{"formula": "isolated As⁰–Hf⁰ atom pair", "case": "zero of energy at infinitely separated atoms, lowest electronic state obtained", "xc": "scalar-relativistic CCSD(T)", "remark": "not checked against measurements; lacks spin-orbit coupling, which matters here", "interaction energy at a separation of 1.8 Å [eV]": 2.267, "interaction energy at a separation of 2 Å [eV]": -1.818}
{"formula": "isolated Be⁰–Ru⁰ atom pair", "case": "zero of energy at infinitely separated atoms, lowest electronic state obtained", "xc": "scalar-relativistic Hartree-Fock", "remark": "not checked against measurements", "interaction energy at a separation of 0.4 Å [eV]": 729.4, "interaction energy at a separation of 0.45 Å [eV]": 524.7, "interaction energy at a separation of 0.5 Å [eV]": 386.8, "interaction energy at a separation of 0.6 Å [eV]": 223.1, "interaction energy at a separation of 0.7 Å [eV]": 134.3, "interaction energy at a separation of 0.8 Å [eV]": 81.69}
{"formula": "isolated W⁰–Pb⁰ atom pair", "case": "zero of energy at infinitely separated atoms, lowest electronic state obtained", "xc": "scalar-relativistic MP2", "remark": "not checked against measurements; lacks spin-orbit coupling, which matters here", "interaction energy at a separation of 1.2 Å [eV]": 145.6, "interaction energy at a separation of 1.3 Å [eV]": 96.20, "interaction energy at a separation of 1.4 Å [eV]": 63.57, "interaction energy at a separation of 1.5 Å [eV]": 41.56, "interaction energy at a separation of 1.6 Å [eV]": 26.94, "interaction energy at a separation of 1.8 Å [eV]": 10.83}
{"formula": "isolated Ge⁰–Au⁰ atom pair", "case": "zero of energy at infinitely separated atoms, lowest electronic state obtained", "xc": "scalar-relativistic MP2", "remark": "not checked against measurements", "interaction energy at a separation of 1.5 Å [eV]": 16.84, "interaction energy at a separation of 1.6 Å [eV]": 9.037, "interaction energy at a separation of 1.8 Å [eV]": 1.000, "interaction energy at a separation of 2 Å [eV]": -1.997, "interaction energy at a separation of 2.2 Å [eV]": -2.861}
{"formula": "an isolated pair of neutral Te and Pt atoms", "case": "lowest electronic state found, relative to the separate atoms", "xc": "scalar-relativistic LDA", "remark": "not checked against measurements; lacks spin-orbit coupling, which matters here", "interaction energy at a separation of 2 Å [eV]": -3.086, "interaction energy at a separation of 2.2 Å [eV]": -4.858}
{"formula": "an isolated pair of neutral Cl atoms", "case": "lowest electronic state found, relative to the separate atoms", "xc": "scalar-relativistic r2SCAN", "remark": "not checked against measurements", "interaction energy at a separation of 0.15 Å [eV]": 10256.3, "interaction energy at a separation of 0.2 Å [eV]": 5892.0, "interaction energy at a separation of 0.25 Å [eV]": 3727.4, "interaction energy at a separation of 0.3 Å [eV]": 2566.2, "interaction energy at a separation of 0.35 Å [eV]": 1821.6, "interaction energy at a separation of 0.4 Å [eV]": 1290.7}
{"formula": "isolated O⁰–Cl⁰ atom pair", "case": "zero of energy at infinitely separated atoms, lowest electronic state obtained", "xc": "scalar-relativistic MP2", "remark": "not checked against measurements", "interaction energy at a separation of 0.8 Å [eV]": 68.20, "interaction energy at a separation of 0.9 Å [eV]": 35.51, "interaction energy at a separation of 1 Å [eV]": 17.30, "interaction energy at a separation of 1.1 Å [eV]": 7.244, "interaction energy at a separation of 1.2 Å [eV]": 1.806, "interaction energy at a separation of 1.3 Å [eV]": -0.981}
{"formula": "isolated O⁰–Re⁰ atom pair", "case": "zero of energy at infinitely separated atoms, lowest electronic state obtained", "xc": "scalar-relativistic LDA", "remark": "not checked against measurements; lacks spin-orbit coupling, which matters here", "interaction energy at a separation of 0.8 Å [eV]": 142.0, "interaction energy at a separation of 0.9 Å [eV]": 77.85, "interaction energy at a separation of 1 Å [eV]": 41.50, "interaction energy at a separation of 1.1 Å [eV]": 19.76, "interaction energy at a separation of 1.2 Å [eV]": 6.726, "interaction energy at a separation of 1.3 Å [eV]": -0.847}
{"formula": "isolated Co⁰–Se⁰ atom pair", "case": "zero of energy at infinitely separated atoms, lowest electronic state obtained", "xc": "scalar-relativistic CCSD(T)", "remark": "not checked against measurements; less sure, as one determinant describes the pair poorly", "interaction energy at a separation of 0.9 Å [eV]": 167.5, "interaction energy at a separation of 1.8 Å [eV]": -1.406, "interaction energy at a separation of 2 Å [eV]": -2.554}
{"formula": "isolated Rb⁰–Y⁰ atom pair", "case": "zero of energy at infinitely separated atoms, lowest electronic state obtained", "xc": "scalar-relativistic Hartree-Fock", "remark": "not checked against measurements", "interaction energy at a separation of 2.2 Å [eV]": 4.908, "interaction energy at a separation of 2.4 Å [eV]": 2.900, "interaction energy at a separation of 2.6 Å [eV]": 1.760, "interaction energy at a separation of 2.8 Å [eV]": 1.072, "interaction energy at a separation of 3 Å [eV]": 0.636, "interaction energy at a separation of 3.25 Å [eV]": 0.320}
{"formula": "isolated Cd⁰–Bi⁰ atom pair", "case": "zero of energy at infinitely separated atoms, lowest electronic state obtained", "xc": "scalar-relativistic PBE0", "remark": "not checked against measurements; lacks spin-orbit coupling, which matters here", "interaction energy at a separation of 2 Å [eV]": 5.013, "interaction energy at a separation of 2.2 Å [eV]": 2.021, "interaction energy at a separation of 2.4 Å [eV]": 0.773, "interaction energy at a separation of 2.6 Å [eV]": 0.158, "interaction energy at a separation of 2.8 Å [eV]": -0.143}
{"formula": "an isolated pair of neutral Xe and Ta atoms", "case": "lowest electronic state found, relative to the separate atoms", "xc": "scalar-relativistic Hartree-Fock", "remark": "not checked against measurements", "interaction energy at a separation of 0.9 Å [eV]": 496.4, "interaction energy at a separation of 1 Å [eV]": 323.8, "interaction energy at a separation of 1.1 Å [eV]": 216.3}
{"formula": "an isolated pair of neutral He and Ta atoms", "case": "lowest electronic state found, relative to the separate atoms", "xc": "scalar-relativistic ωB97M-V", "remark": "not checked against measurements", "interaction energy at a separation of 0.1 Å [eV]": 9053.6, "interaction energy at a separation of 0.125 Å [eV]": 6197.1, "interaction energy at a separation of 0.15 Å [eV]": 4438.5, "interaction energy at a separation of 0.2 Å [eV]": 2465.0, "interaction energy at a separation of 0.25 Å [eV]": 1491.6, "interaction energy at a separation of 0.3 Å [eV]": 970.5}
{"formula": "isolated neutral Ti–Ti diatomic system", "case": "zero of energy at infinitely separated atoms, lowest electronic state obtained", "xc": "scalar-relativistic CCSD(T)", "remark": "not checked against measurements; less sure, as one determinant describes the pair poorly", "interaction energy at a separation of 1.5 Å [eV]": 3.308}
{"formula": "an isolated pair of neutral He atoms", "case": "lowest electronic state found, relative to the separate atoms", "xc": "scalar-relativistic CCSD(T)", "remark": "the same calculation in r2SCAN missed its lab check on noble gases' repulsion below 80 eV", "interaction energy at a separation of 0.7 Å [eV]": 12.98, "interaction energy at a separation of 0.8 Å [eV]": 8.821, "interaction energy at a separation of 0.9 Å [eV]": 5.950, "interaction energy at a separation of 1 Å [eV]": 3.986, "interaction energy at a separation of 1.1 Å [eV]": 2.654, "interaction energy at a separation of 1.2 Å [eV]": 1.756}
{"formula": "isolated Zr⁰–Tl⁰ atom pair", "case": "zero of energy at infinitely separated atoms, lowest electronic state obtained", "xc": "scalar-relativistic CCSD(T)", "remark": "not checked against measurements; lacks spin-orbit coupling, which matters here", "interaction energy at a separation of 1.8 Å [eV]": 12.09, "interaction energy at a separation of 2 Å [eV]": 5.070, "interaction energy at a separation of 2.4 Å [eV]": 0.034}